We ran HSE06 on r²SCAN geometries on an O atom (bonded to 1 In, 1 Ga and 1 Zn at 1.85 to 2.12 Å) in amorphous form of InGaZnO₄ (non-defective cell, melt-quench realization 3) (remark: such values missed their lab check; a learned potential made the glass) and found that its quadrupole coupling C_Q of ¹⁷O is 5.23 MHz.